DFT results

compound; symmetry; case; method; remark; result
m-hafnium oxide; -; Hg substitutional on Hf (Hg_Hf), charge -1, spin 1/2, about C1 symmetry, nucleus: O with 2 Hf at 2.06 to 2.08 Å and 1 Hg at 2.21 Å, with the most spin; PBEsol on HSE06 geometries; -; "¹⁷O hyperfine coupling (A_xx + A_yy + A_zz)/3 -34.1 MHz; ¹⁷O anisotropic hfi parameter (A∥ − a)/2 -43.3 MHz; quadrupolar coupling constant χ of oxygen-17 -6.00 MHz; atomic spin population (Voronoi partitioning) 0.276 electrons"
sapphire (alumina); -; complex of a Zn substitutional on Al and a Hf substitutional on Al (Zn_Al–Hf_Al), charge +1, spin 1/2, about C1 symmetry, nucleus: O with 3 Al at 1.84 to 1.94 Å and 1 Zn at 1.91 Å, 3.08 Å from the atom with the most spin; PBEsol on HSE06 geometries; HSE06, which gave the structure, may spread the hole too far; "¹⁷O hyperfine coupling (A_xx + A_yy + A_zz)/3 -2.39 MHz; ¹⁷O anisotropic hfi parameter (A∥ − a)/2 -9.07 MHz; quadrupolar coupling constant χ of oxygen-17 2.18 MHz; atomic spin population (Voronoi partitioning) 0.055 electrons"
monoclinic ZrO2; P21/c; Ta on Zr's site, charge 0, spin 1/2, about C1 symmetry, nucleus: O with 1 Ta at 2.12 Å and 3 Zr at 2.16 to 2.27 Å, 2.12 Å from the atom with the most spin; DFT-HSE06; -; "¹⁷O hyperfine coupling (A_xx + A_yy + A_zz)/3 1.44 MHz; ¹⁷O anisotropic hfi parameter (A∥ − a)/2 -3.11 MHz; atomic spin population (Voronoi partitioning) 0.033 electrons; p-orbital spin population in the atom's PAW sphere 0.004 electrons"
beta-gallium oxide; -; complex of a Si substitutional on Ga and a Li substitutional on Ga (Si_Ga–Li_Ga), charge 0, spin 1/2, on the Ga site with 4 O at a mean 1.84 Å and the Ga site with 4 O at a mean 1.84 Å, about C1 symmetry, nucleus: O with 3 Ga at 1.85 to 1.99 Å, 2.53 Å from the atom with the most spin; DFT-HSE06; -; "¹⁷O hyperfine coupling (A_xx + A_yy + A_zz)/3 -28.5 MHz; ¹⁷O anisotropic hfi parameter (A∥ − a)/2 -20.0 MHz; quadrupolar coupling constant χ of oxygen-17 3.87 MHz; EFG asymmetry (V_xx − V_yy)/V_zz 0.01; atomic spin population (Voronoi partitioning) 0.112 electrons; atomic s spin population ρ_s (PAW sphere) 0.004 electrons"